DFT results

crystal	space group	case	theory	remark	result
orthorhombic intermetallic Ru4NiPdAl4	Amm2	under uniaxial strain of -0.5% in the [001] direction	PBEsol	-	lattice constant a 4.173 Å; b lattice parameter 4.174 Å; unit-cell parameter c 15.09 Å; mass density 8.558 g cm⁻³; average nearest-neighbor distance ⟨dNN⟩ 2.542 Å; d_min(Al–first shell) 2.519 Å
CrMn2Ga	Fm-3m	+1.2% biaxial strain in the (001) plane	PBEsol	doubtful	V/N 11.5 Å^3/atom
tetragonal Cd4S3Se	I4/mmm	under uniaxial strain of +2% in the [100] direction	PBEsol	-	calculated Eg 0.00 eV
cubic magnesium scandium iridium silicide MgScIrSi	F-43m	-	PBEsol	-	elastic constant C44 86.32 GPa; Voigt-Reuss-Hill Poisson ratio ν_VRH 0.355
FePd2Cu	P4/mmm	+1.5% uniaxial strain along [001]	HSE06	doubtful: the cells may be in different spin or electronic states, so their differences needn't come from the stated change	net magnetic moment μ 0.96 μB per atom
tetragonal lead tin sulfide Pb4SnS5	I4/mmm	-	HSE06	-	calculated smallest direct gap 0.454 eV
rhombohedral zirconium niobium carbide ZrNb3C3	R3m	4.5 GPa	r²SCAN	-	lowest ω_opt(Γ) (< 0 if imaginary) 66.29 cm^-1
monoclinic titanium niobium selenide TiNbSe4	P2/m	+2% equibiaxial strain in (001), other strain components zero	r2SCAN+D3(BJ)	-	lowest ω_opt(Γ) (< 0 if imaginary) 95.40 cm^-1
cubic intermetallic CaZnAl	F-43m	-	WC	-	V/N 23.1 Å^3/atom
rhombohedral MgSc2GeO6	R-3	-	PBEsol	-	calculated Eg 4.67 eV
tetragonal intermetallic AuPdSn	P4/nmm	-	PBEsol+DMFT	-	largest long-lived d-shell local moment in the paramagnetic state 0.022 Bohr magnetons; maximum equal-time d-shell moment 0.663 Bohr magnetons; mass enhancement m*/m 1.012
monoclinic intermetallic Ta2Cu	P21/m	-	MS-B86bl	-	DOS near EF (about ±0.2 eV) 0.928 states/eV per atom
trigonal barium arsenide Ba3As2	P-3m1	-	MACE-MPA-0 (machine-learned potential)	doubtful: it relaxed to a cell whose proportions differ from the given one's by over 8%	formation energy from the elements -1.06 eV per atom
Mg4ZnS5	I-4m2	-	PBEsol	-	formation energy from the elements -1.29 eV per atom
rhombohedral copper fluoride CuF3	R-3c	(10-10) biaxial strain, ε = -2.4%	PBEsol+DMFT	-	largest long-lived d-shell local moment in the paramagnetic state 1.779 Bohr magnetons; maximum equal-time d-shell moment 1.831 Bohr magnetons
InOF	P21/c	-	r²SCAN	-	mean bond length at the In site for 7-fold coordination 2.225 Å
Ti2AuC MAX phase	-	-	PET-OMAD-S (machine-learned potential)	-	GH 61.21 GPa; VRH-averaged elastic modulus E 162.4 GPa; elastic constant C11 244.5 GPa; elastic constant C12 103.8 GPa; elastic constant C13 108.0 GPa; elastic constant C33 279.6 GPa
cubic intermetallic LuCo4Ga	F-43m	-	LDA	doubtful	formation energy from the elements -0.27 eV per atom
tetragonal In2AlAs2Sb	I-4m2	6 GPa	PBEsol	without LO-TO splitting	highest optical phonon frequency at Γ 364 cm^-1
SrCaTi2N4	P4mm	-	PBEsol	without LO-TO splitting	highest optical phonon frequency at Γ 824 cm^-1
rhombohedral barium bismuth aluminum oxide BaBi2Al2O7	R32	+1.5% equibiaxial strain in (0001), other strain components zero	AM05	-	calculated smallest direct gap 3.240 eV
tetragonal Mg2SnSiN4	I-42m	-	PBEsol	-	V/N 12.1 Å^3/atom
monoclinic CdHg3TeSe3	Cm	-	Stillinger-Weber (force field)	-	V/N 29.4 Å^3/atom
rhombohedral sodium hafnium tungsten oxide Na2HfWO6	R-3	-	MS1	doubtful	me* 0.54 m_0
GeSc2STe3	R3m	-	r2SCAN+rVV10	-	lattice constant a 3.934 Å; unit-cell parameter c 40.98 Å; mass density 5.237 g cm⁻³; average nearest-neighbor distance ⟨dNN⟩ 2.759 Å; d_min(Sc–first shell) 2.720 Å; maximum first-shell bond length around scandium 2.847 Å
hexagonal cerium copper germanide CeCuGe	P63/mmc	(0001) biaxial strain, ε = -1.6%	HSE06	-	calculated Eg 0.00 eV
Sc3Ru2Ga	P4/mmm	-	r²SCAN	-	lattice constant a 3.259 Å; unit-cell parameter c 9.683 Å; mass density 6.568 g cm⁻³; average nearest-neighbor distance ⟨dNN⟩ 2.770 Å; mean bond length at the Sc site for 14-fold coordination 3.001 Å
tetragonal barium strontium hafnium oxide BaSr2Hf3O9	P4/mmm	-	PBEsol	-	elastic constant C33 356.9 GPa; elastic constant C44 82.53 GPa; Voigt-Reuss-Hill Poisson ratio ν_VRH 0.249; longitudinal acoustic velocity (polycrystalline average) 6.263 km/s; transverse sound velocity vt of the polycrystalline aggregate 3.620 km/s; Debye temperature (elastic) 496.2 K
tetragonal barium strontium nickel silicide BaSr3Ni4Si4	I4mm	+2.25% equibiaxial strain in (100), other strain components zero	HSEsol	-	DOS near EF (about ±0.4 eV) 0.526 states/eV per atom; strain energy per atom 5.924 meV per atom; avg. in-plane stress (+ = tension) 1.558 GPa
monoclinic CdZnSi2Sb2P2	C2	-	HSE06	-	V/N 24.2 Å^3/atom
monoclinic Be2Zn2STe3	Pm	-	PBEsol	-	transverse sound velocity vt of the polycrystalline aggregate 2.545 km/s; Debye temperature (elastic) 297.7 K
BiAlS3	P21/m	-	r2SCAN-L	-	calculated smallest direct gap 1.699 eV